RbClF4 (space group P4/m), window: 50 400; r2SCAN; strongest Raman line between 50 and 400 cm⁻¹: 76 cm⁻¹; scattering efficiency of the strongest Raman line between 50 and 400 cm⁻¹: 461.3 10⁻⁹ per cm and steradian; scattering efficiency of all the Raman lines between 50 and 400 cm⁻¹, longitudinal ones aside: 616.9 10⁻⁹ per cm and steradian; share of the strongest Raman line between 50 and 400 cm⁻¹ in the area of all above 50 cm⁻¹, longitudinal ones aside: 59 %; highest vibration at Γ, without the longitudinal shift: 527 cm⁻¹